[PBEsol] hydroxylated monoclinic HfO2(-111) slab carrying 2.3 bridging and 2.3 terminal OH groups per square nanometer, band of the O-H stretch of OH bonded to Hf (one mode per cell) at the reacting site before the step O-H* + Si(nPr)Cl3 → O-Si(nPr)Cl2* + HCl, cell area 1.3 nm² (remark: not checked against measurements): IR intensity per cell with the field normal to the surface = 10 km/mol
[rev-vdW-DF2] hydroxylated (101) face of α-cristobalite SiO2 with 4.9 OH nm⁻² present as single silanols, band of the antisymmetric C-H stretch of CH3 bonded to C (4 modes per cell) at the reacting site after the step O-H* + Ru(EtCp)(dmpd) → O-Ru(dmpd)* + EtCpH (dmpd = 2,4-dimethylpentadienyl), cell area 1.6 nm² (remark: not checked against measurements; the product may have lower forms): IR intensity per cell with the field normal to the surface = 5.2 km/mol
[r2SCAN+rVV10] pristine Ru(0001), band of the C-O stretch of CO bonded to Ni and Ru (2 modes per cell) at the reacting site after the step Ni(CO)4 → Ni(CO)3* + CO*, cell area 1.0 nm² (remark: not checked against measurements; the product may have lower forms): IR intensity per cell with the field normal to the surface = 130 km/mol
[PBEsol] otherwise clean Si0.75Ge0.25(001)-2×1, band of the Si-H stretch of SiH bonded to Ge and two Si (one mode per cell) at the reacting site before the step H* + H* → H2(g) (at the two atoms of one dimer (Si-H and Si-H)), cell area 2.4 nm² (remark: not checked against measurements): IR intensity per cell with the field normal to the surface = 6.6 km/mol
[r2SCAN+rVV10] β-Si3N4(0001) with 6.0 OH and 6.0 NH per nm², band of the bend of NH bonded to two Si (mixed with the antisymmetric Si-N stretch of NH bonded to two Si; one mode per cell) at the reacting site after the step O-H* + Hf(NMe2)4 → O-Hf(NMe2)3* + HNMe2, 1.5 nm² cell (remark: not checked against measurements; the product may have lower forms): IR intensity per cell with the field normal to the surface = 3.0 km/mol
[rev-vdW-DF2] Ge(111) with a full monolayer of H in on-top sites, band of the umbrella of CH3 bonded to Si (3 modes per cell) at the reacting site after the step Ge-H* + SiMe3(NMe2) → Ge-SiMe3* + HNMe2, cell area 1.2 nm² (remark: not checked against measurements; the product may have lower forms): IR intensity per cell with the field normal to the surface = 1.3 km/mol
[r2SCAN+rVV10] pristine MgO(100), band of the rock of CH3 bonded to Mg and Si (mixed with the rock of CH3 bonded to Si; the lower in wavenumber of 2 such; 2 modes per cell) at the reacting site after the step SiMe3(NMe2) → SiMe3* + NMe2*, cell area 1.4 nm² (remark: not checked against measurements; the product may have lower forms): IR intensity per cell with the field normal to the surface = 0.4 km/mol
[rev-vdW-DF2] bare Co(0001), band of the twist of CH2 bonded to C and S (mixed with the rock of CH3 bonded to C; the lower in wavenumber of 2 such; one mode per cell) at the reacting site after the step EtSH → SEt* + H* (EtSH dissociates at a bond to H), 0.8 nm² cell (remark: not checked against measurements; the product may have lower forms): IR intensity per cell with the field normal to the surface = 0.2 km/mol
[PBEsol] pristine Ir(111), band of the skeletal bend at N bonded to two C and two Ir (mixed with the skeletal bend at Ir bonded to 9 Ir and N; antisymmetric Ir-N stretch of N bonded to two C and two Ir; the 2nd highest in wavenumber of 3 such; one mode per cell) at the reacting site after the step Ti(NMe2)4 → Ti(NMe2)3* + NMe2*, cell area 1.0 nm² (remark: not checked against measurements; the product may have lower forms): IR intensity per cell with the field normal to the surface = 0.1 km/mol
[PBEsol] amorphous InGaZnO4 with 6.9 OH per nm², band of the Ga-O stretch of OH bonded to Ga and Mo (one mode per cell) at the reacting site before the step O-H* + O-MoO2Cl* → (O)2MoO2* + HCl (earlier: MoO2Cl2 binds at O-H and loses Cl as HCl), 1.2 nm² cell (remark: not checked against measurements; one small patch, and a learned potential made the glass): IR intensity per cell with the field normal to the surface = 17 km/mol
[rev-vdW-DF2] pristine Mo(110), band of the torsion of CH3 bonded to three Mo (one mode per cell) at the reacting site after the step GaMe3 → GaMe2* + Me*, cell area 1.1 nm² (remark: not checked against measurements; the product may have lower forms): IR intensity per cell with the field normal to the surface = 0.0 km/mol
[rev-vdW-DF2] hydroxylated α-Al2O3(0001), with 15.3 bridging OH per nm², band of the bend of OH bonded to two Al (mixed with the Mo-F stretch of F bonded to Mo; the 4th highest in wavenumber of 4 such; one mode per cell) at the reacting site before the step O-H* + O-MoF5* → (O)2MoF4* + HF (earlier: MoF6 binds at O-H and loses F as HF), 1.4 nm² cell (remark: not checked against measurements; less sure, as it couples to atoms that were held): IR intensity per cell with the field normal to the surface = 2.3 km/mol
[rev-vdW-DF2] (0001) face of 4H-SiC with each surface silicon capped by a single OH group, band of the Si-O stretch of OH bonded to Mo and Si (2 modes per cell) at the reacting site after the step O-H* + MoO2Cl2 → O-MoO2Cl* + HCl, cell area 1.0 nm² (remark: not checked against measurements; an idealized termination; the product may have lower forms): IR intensity per cell with the field normal to the surface = 18 km/mol